Computed values

Rb2NiAs2 in Cmcm, orthorhombic, (100)-oriented surface, 6.8 Å thick layer by PBEsol -> mean distance to the nearest neighbour 2.672 Å, distance between the film's outermost nuclei 5.273 Å, shortest distance between two atoms 2.305 Å
CrS2 in R3m, rhombohedral, freestanding sheet, 4L by LAK (remark: doubtful) -> electron affinity 5.2 eV
MgCu2SiS4 in Pmn21, orthorhombic, point defect Mn_Cu, 1 out of 8 by HSE06 -> lattice constant a 7.577 Å, lattice constant b 6.496 Å, lattice constant c 6.226 Å, mean distance from the doped site to its 4 nearest neighbours 2.397 Å, change in volume per atom 0.965 %
SrYSb in I4/mmm, tetragonal, (100)-oriented surface, 9.5 Å thick layer by optPBE-vdW -> density of states within about 0.2 eV of the Fermi level 1.088 states/eV per atom